At the r2SCAN+U level, NaLaNiWO6 (P21/m, no. 11) shows a maximum lattice strain upon complete sodium deintercalation of 2.4 %.